{"formula": "adsorbed SiH4 on an isolated S-deficient MoS2 monolayer, one out of every 16 upper-face S atoms being absent", "case": "associative (non-dissociative) adsorption at 0.72 nm⁻²", "xc": "r²SCAN+rVV10", "minimum nonbonded Si(ads)···S(surf) distance [angstrom]": 3.45, "largest-magnitude change in Si-H bond length on adsorption (signed) [angstrom]": 0.002}